First-principles data

Ni5InSb [P4/mmm] / DFT (r2SCAN) / width of hyperbolic range 0.00 eV / mean interband ε2 from 800 to 2500 nm 70
LaCoIrP2 [I-4m2] / DFT (r2SCAN) / plasma frequency 2.91 eV / rms Fermi velocity 3.17 ×10⁵ m/s / resistivity times mean free path 21.5 ×10⁻¹⁶ Ω m² / lowest plasma frequency 2.78 eV / highest plasma frequency 2.97 eV / resistivity times mean free path along best axis 21.5 ×10⁻¹⁶ Ω m²